Within hybrid DFT (HSE06), CaIrO4 (Pc) is found to have a minimum electron effective mass m*_e,min over all directions of 0.85 mₑ, a maximum electron effective mass m*_e,max over all directions of 12 mₑ, a density of states effective mass for electrons of 2.2 mₑ, an effective density of states for electrons at T = 300 K of 7.9e+19 per cm³, an effective mass (holes) of 4.4 mₑ and a hole effective mass along the lightest direction of 2.8 mₑ.
Within HSE06+SOC, tetragonal InTe (I4/mcm) is found to have a minimum electron effective mass m*_e,min over all directions of 0.19 mₑ, a maximum electron effective mass m*_e,max over all directions of 0.23 mₑ, a density of states effective mass for electrons of 0.59 mₑ, an effective density of states for electrons at T = 300 K of 1.1e+19 per cm³, an effective mass (holes) of 0.28 mₑ and a hole effective mass along the lightest direction of 0.20 mₑ. In experiments on InTe (I4/mcm), the electron mass is 0.09 m_e (tetragonal) and the hole mass is 0.26 m_e (tetragonal).